Calculated properties

Q: What does HSE06 hybrid DFT give for hydrogen interstitial near the heterointerface of an amorphous Al₂O₃ film on amorphous InGa₃Zn₂O₈ (host a-InGa₃Zn₂O₈, depth from interface 2: 1.3 Å, bonded neighbors: 1 O at q = +1, 1 Ga and 1 In at q = -1) (remark: one site in one model; a metastable level; the glass itself may hold the carrier; not converged with the cell's size; its depth differs with its charge; this method missed its lab check; includes rebonding)?
A: The mass-weighted displacement ΔQ between the charge states (0/-1) is 13.2 amu^½ Å.